Calculated properties

According to r2SCAN+rVV10, an unsupported (100) nanosheet comprising 5 cationic layers of t-ZrO2 (P42/nmc) (indexed on a 3.6 × 3.6 × 5.2 Å cell, bare) (remark: not checked against measurements) has a mean cation q_Bader (cation layer 1 from the surface, two-face average) of 2.62 e, a mean cation q_Bader (cation layer 2 from the surface, two-face average) of 2.68 e and a mean cation q_Bader (cation layer 3 from the surface, two-face average) of 2.66 e.